DFT results

r2SCAN+rVV10 with HSE06 band edges run on AgAlSiSe₄ (I4̄), missing Si atom, defect formation energy minimized over growth conditions (remark: further charges may be stable) finished: formation energy with Fermi level in mid gap = 2.29 eV
r2SCAN with HSE06 band edges run on ordered Mg₀.₂₅Zn₀.₇₅S (P4̄3m), S-on-Zn antisite, defect formation energy minimized over growth conditions finished: formation energy with Fermi level in mid gap = 2.27 eV
r2SCAN with HSE06 band edges run on Ca2ZrO4 (Pbam), Al on Zr's site, in the growth that favours it most finished: formation energy with Fermi level in mid gap = 0.65 eV
r2SCAN+rVV10 with HSE06 band edges run on AgCd₂GaSe₄ (I4̄2m), Cd-on-Ga antisite, defect formation energy minimized over growth conditions finished: formation energy with Fermi level in mid gap = 0.65 eV